First-principles data

DFT-PBEsol gives the Mo-Ir-Rh compound Mo12IrRh3 (Fm-3) a density of states within about 0.4 eV of the Fermi energy of 1.127 states/eV per atom.